First-principles data

With RPBE-D3//r2SCAN+rVV10, we obtain for 3-hexyne adsorbed on Si(100)-(2×1), with one Cl on each dimer atom (coverage 0.85 per nm², intact) (remark: not checked against measurements; at best metastable, as a reacted form is lower in r2SCAN+rVV10) an energy of adsorption, negative when adsorption is favorable of -0.39 eV. Calculations on the gas-phase dissociative ionization e⁻ + OsMe3 → OsMe2⁺ + CH3 + 2 e⁻ with PBE0-D3(BJ)//ωB97X-D3(BJ) (remark: not checked against measurements) yield a minimum energy thermochemically required for the reaction at 0 K of 10.08 eV. With ωB97M-V//ωB97X-D3(BJ), we obtain for gaseous InH(NMe2) (name: (dimethylamido)hydridoindium) an indium 5p content of the orbital containing the added electron in the relaxed negative ion of 44 %, an indium 5s content of the orbital containing the added electron in the relaxed negative ion of 31 %, a hydrogen 1s content of the orbital containing the added electron in the relaxed negative ion of 17 % and a r_rms of the extra electron's orbital in the relaxed anion of 2.1 Å. With transition-state theory with Eckart tunneling on ωB97M-V//ωB97X-D3(BJ), we obtain for the gas-phase reaction MoOF4 + cyclo[OSiH2OSiH2] → MoO(OSiH2OSiH2F)F3 (second reactant: a molecular model of a siloxane ring of two Si; surface modeled: silica) (remark: not checked against measurements; overstated, as the saddle lies below the reactants) a log10 of the ratio of reaction rate to collision rate at 100 °C in the high-pressure limit of -1.0, a log10 of the ratio of reaction rate to collision rate at 200 °C in the high-pressure limit of -1.9, a log10 of the ratio of reaction rate to collision rate at 300 °C in the high-pressure limit of -2.4 and a log10 of the ratio of reaction rate to collision rate at 400 °C in the high-pressure limit of -2.8. With PBE0-D3(BJ)//ωB97X-D3(BJ), we obtain for the gas-phase ion-pair formation e⁻ + CF3CH2I → CF3⁻ + CH2I⁺ + e⁻ (parent molecule: 1,1,1-trifluoro-2-iodoethane) (remark: not checked against measurements) a minimum energy thermochemically required for the reaction at 0 K of 10.89 eV. Calculations on the gas-phase reaction W(C2H4)(CO)5 → W(C2H4)(CO)4 + CO with CCSD(T)//PBE0-D3(BJ) yield an enthalpy of bond dissociation at 298 K of 153.3 kJ/mol. Calculations on the reaction O-H* + Ru(EtCp)2 → O-Ru(EtCp)* + EtCpH (Ru(EtCp)2 = bis(ethylcyclopentadienyl)ruthenium) at a full inhibitor layer of acetic acid (bound by AcOH + OH* → C2H3O2* + H2O; 6.7 per nm²), less one molecule per cell, on amorphous HfO2 with 6.7 OH per 100 Å² of surface (in-plane cell area 1.19 nm², pressure of the gas 10 Pa) with transition-state theory on r2SCAN+rVV10 (remark: not checked against measurements; a surface atom is drawn up, over an unknown barrier; an unconfirmed saddle; one patch of a glass that a learned potential made; with estimated vibrations) yield an Arrhenius activation energy for reaction from the adsorbed state (250 °C) of 2.51 eV, a log10 of the prefactor of the reaction from the adsorbed state in s⁻¹ at 250 °C of 12.5, a log10 of the forward rate constant from the adsorbed state (s⁻¹) at 250 °C of -11.7 and a log10 of the reactive uptake coefficient at 250 °C of -24.6. Calculations on Sb substituting for In (Sb_In) in indium nitride (InN) (1E20 defects/cc, defect charge +2, free-carrier scattering off) with r2SCAN + T-matrix and Boltzmann transport (remark: this method missed its lab check on dopants that give free carriers; the defect's scattering is probably a little low) yield an average phonon-defect relaxation rate 1/τ at 0.5 THz, force-constant change only of 0.0069 ns⁻¹, an average phonon-defect relaxation rate 1/τ at 1 THz, force-constant change only of 0.12 ns⁻¹, an average phonon-defect relaxation rate 1/τ at 1.5 THz, force-constant change only of 0.61 ns⁻¹, an average phonon-defect relaxation rate 1/τ at 2 THz, force-constant change only of 2.3 ns⁻¹, an average phonon-defect relaxation rate 1/τ at 3 THz, force-constant change only of 20 ns⁻¹ and an average phonon-defect relaxation rate 1/τ at 4 THz, force-constant change only of 27 ns⁻¹. Calculations on the gas-phase dissociative electron attachment e⁻ + InMe3 → InMe2 + CH3⁻ with CCSD(T)//ωB97X-D3(BJ) (remark: not checked against measurements) yield a minimum energy thermochemically required for the reaction at 0 K of 2.66 eV. Calculations on As substituting for O (As_O) in monoclinic gallium(III) oxide (4-fold Ga-coordinated O site, mean distance 2.01 Å, total magnetic moment 0 μB for q = +3 and 1 μB for q = +2, metastable configuration for q = +2) with DFT-r2SCAN (remark: it has rearranged away from the named sites; one charge is never the lowest (negative U); the host also self-traps holes; such values missed their lab check) yield a photoluminescence linewidth at 0 K for recombination of a valence-band hole with the defect in charge state +2 of 0.57 eV. Calculations on gaseous Mo(SiH3)I3 with ωB97M-V//ωB97X-D3(BJ) (remark: the singlet is spin-contaminated, so the true gap may be twice this) yield a singlet–triplet splitting E(S) − E(T) of 38.0 kJ/mol. With harmonic transition-state theory on RPBE//rev-vdW-DF2, we obtain for the reaction NbH(Cp)* → NbH* + (Cp)* on Si-terminated NbSi2(10-12) (remark: no saddle, and the path may rise further) a log10 of the forward rate coefficient in s⁻¹ at 200 °C of -17.0, a log10 of the forward rate coefficient in s⁻¹ at 300 °C of -11.9 and a log10 of the forward rate coefficient in s⁻¹ at 400 °C of -8.2.